Computed values

BaSrZrTiO$_6$ in Pmmm, uniaxial strain ∥ [010]: -0.8% by rigid-ion Morse (force field) → total energy per atom referenced to zero strain 0.699 meV atom⁻¹, uniaxial stress σ (positive in tension) -2.086 GPa
Ni2AsBr in P-4m2, tetragonal, +1.2% uniaxial deformation along [100] by AM05+U → total energy per atom referenced to zero strain 0.591 meV atom⁻¹, uniaxial stress σ (positive in tension) 0.989 GPa
NaAgClBr in R3m, biaxially strained by +0.75% in the (0001) plane by PET-OMat-S (machine-learned potential) → total energy per atom referenced to zero strain 0.351 meV atom⁻¹, average in-plane stress (tensile positive) 0.305 GPa
nickel monoselenide (NiSe) in P4$_2$/mmc, +3% uniaxial deformation along [001], cell otherwise fixed by PET-OMat-S (machine-learned potential) → total energy per atom referenced to zero strain 9.419 meV atom⁻¹, uniaxial stress σ (positive in tension) 5.086 GPa
orthorhombic Ag$_8$SnSe$_6$, +1.8% shear, axes [010] and [001] by PET-OMAD-S (machine-learned potential) → total energy per atom referenced to zero strain 0.248 meV atom⁻¹, shearing stress (τ) 0.186 GPa
t-zirconium oxide, uniaxial strain ∥ [110]: +3% by rigid-ion Morse (force field) (remark: doubtful) → total energy per atom referenced to zero strain 18.91 meV atom⁻¹, uniaxial stress σ (positive in tension) 18.13 GPa
HgZnSeTe in R3m, biaxially strained by -3% in the (10$\bar{1}$0) plane by r2SCAN+rVV10 → total energy per atom referenced to zero strain 13.72 meV atom⁻¹, average in-plane stress (tensile positive) -2.511 GPa
cubic rubidium hexabromostannate(IV), biaxially strained by +1.5% in the (110) plane by PET-OMat-S+D3(BJ) (machine-learned potential) → total energy per atom referenced to zero strain 1.243 meV atom⁻¹, average in-plane stress (tensile positive) 0.373 GPa
nickel monoxide (NiO) in R$\bar{3}$m, uniaxial strain ∥ [0001]: +1.2% by rigid-ion Morse (force field) → total energy per atom referenced to zero strain 1.208 meV atom⁻¹, uniaxial stress σ (positive in tension) 3.532 GPa
CdZn2SSe2 in Cm, -1% uniaxial strain along [100] by Stillinger-Weber (force field) → total energy per atom referenced to zero strain 0.720 meV atom⁻¹, uniaxial stress σ (positive in tension) -1.001 GPa
BaSrZr2O6 in Imm2, +2.4% uniaxial strain along [001], other dimensions held by rigid-ion Morse (force field) → total energy per atom referenced to zero strain 7.441 meV atom⁻¹, uniaxial stress σ (positive in tension) 6.672 GPa
calcium copper oxide (CaCu$_2$O$_2$) in I4$_1$/amd, uniaxial strain ∥ [110]: +0.8% by DFT-LDA → total energy per atom referenced to zero strain 0.167 meV atom⁻¹, uniaxial stress σ (positive in tension) 0.548 GPa
ZrPtSi in Pnma, +3.6% shear strain between [001] and [010] by r2SCAN meta-GGA → total energy per atom referenced to zero strain 7.829 meV atom⁻¹, shearing stress (τ) 4.261 GPa
V2WNb2C5 in R-3m, +2% biaxial strain in the (0001) plane by PET-OMAD-S (machine-learned potential) → total energy per atom referenced to zero strain 10.52 meV atom⁻¹, average in-plane stress (tensile positive) 8.309 GPa
Ge7C in C2/m, +2.25% biaxial strain in the (001) plane by GGA-PBEsol (remark: doubtful) → total energy per atom referenced to zero strain 10.03 meV atom⁻¹
indium gallium scandium nitride (InGa$_2$ScN$_4$) in P$\bar{4}$2m, uniaxial strain ∥ [100]: +2% by GFN1-xTB (tight binding) → total energy per atom referenced to zero strain 1.173 meV atom⁻¹, uniaxial stress σ (positive in tension) 1.607 GPa
zirconium titanium silicide (ZrTi$_3$Si$_4$) in P2$_1$/m, uniaxial strain ∥ [010]: +1.5% by GGA-PBEsol → total energy per atom referenced to zero strain 2.130 meV atom⁻¹, uniaxial stress σ (positive in tension) 3.071 GPa
ZrTiS$_3$Se in P3m1, uniaxial strain ∥ [11$\bar{2}$0]: +1% by r2SCAN+D3(BJ) → total energy per atom referenced to zero strain 0.751 meV atom⁻¹, uniaxial stress σ (positive in tension) 1.256 GPa
Mg$_4$SSe$_3$ in Pm, uniaxial strain ∥ [001]: -2.4% by vdW-DF-cx → total energy per atom referenced to zero strain 1.961 meV atom⁻¹, uniaxial stress σ (positive in tension) -0.984 GPa
GeSi$_3$O$_8$ in P2/m, biaxially strained by +1% in the (001) plane by rigid-ion Morse (force field) → total energy per atom referenced to zero strain 3.135 meV atom⁻¹, average in-plane stress (tensile positive) 5.782 GPa
BiRu$_2$AsO$_6$ in R3, biaxially strained by +1% in the (0001) plane by GGA-PBEsol → total energy per atom referenced to zero strain 2.293 meV atom⁻¹, average in-plane stress (tensile positive) 3.389 GPa
platinum nickel silicide (PtNiSi$_2$) in P2$_1$, biaxially strained by +2% in the (001) plane by CHGNet 0.3.0 (machine-learned potential) → total energy per atom referenced to zero strain 2.635 meV atom⁻¹, average in-plane stress (tensile positive) 1.275 GPa
TiSn3O8 in Immm, -4.5% uniaxial strain along [100] by r2SCAN meta-GGA → total energy per atom referenced to zero strain 27.55 meV atom⁻¹, uniaxial stress σ (positive in tension) -17.04 GPa
SnSi$_3$Ge$_4$ in Cm, biaxially strained by -0.8% in the (001) plane by r2SCAN meta-GGA → total energy per atom referenced to zero strain 1.696 meV atom⁻¹, average in-plane stress (tensile positive) -1.482 GPa
tungsten molybdenum sulfide (WMo$_3$S$_8$) in Pmm2, +3.6% shear, axes [100] and [010] by PET-OMat-S+D3(BJ) (machine-learned potential) → total energy per atom referenced to zero strain 0.869 meV atom⁻¹, shearing stress (τ) 0.406 GPa
wurtzite mercury(II) sulfide, uniaxial strain ∥ [11$\bar{2}$0]: -2.4% by Stillinger-Weber (force field) → total energy per atom referenced to zero strain 3.133 meV atom⁻¹, uniaxial stress σ (positive in tension) -1.654 GPa
InGaO3 in Cm, -3% uniaxial strain along [010] by PBE+D3 → total energy per atom referenced to zero strain 7.589 meV atom⁻¹, uniaxial stress σ (positive in tension) -6.594 GPa
NiAs-type MoN in P63/mmc, +1.5% uniaxial strain along [0001] by SevenNet-l3i5 (machine-learned potential) → total energy per atom referenced to zero strain 3.844 meV atom⁻¹, uniaxial stress σ (positive in tension) 8.130 GPa
yttrium gallium aluminum oxide (YGaAl$_2$O$_6$) in R32, (0001) plane strained biaxially by +3%, remaining dimensions unchanged by SevenNet-l3i5 (machine-learned potential) → total energy per atom referenced to zero strain 26.12 meV atom⁻¹, average in-plane stress (tensile positive) 12.21 GPa
Mg2ZnO3 in I4/mmm, +0.75% biaxial strain in the (001) plane by GGA-PBE → total energy per atom referenced to zero strain 0.670 meV atom⁻¹, average in-plane stress (tensile positive) 1.924 GPa
intermetallic FeCo$_3$ in P4/mmm, biaxially strained by -1% in the (001) plane by MACE-MPA-0 (machine-learned potential) (remark: doubtful: it relaxed to a cell whose proportions differ from the given one's by over 8%) → total energy per atom referenced to zero strain 0.556 meV atom⁻¹, average in-plane stress (tensile positive) -0.786 GPa
Ca2FeMoO6 in P21/c, +1.5% biaxial strain in the (010) plane by PET-MAD-S 1.6 (machine-learned potential) → total energy per atom referenced to zero strain 4.592 meV atom⁻¹, average in-plane stress (tensile positive) 4.422 GPa